| compound | space group | case | theory | computed energy gap [eV] |
|---|---|---|---|---|
| CBrN | Pmmn | on the lattice of CClN | r²SCAN+D3(BJ) | 5.23 |